First-principles data

According to HSE06 hybrid DFT, B2SeS (space group P21/m) has a volume of 17.4 Å³/atom.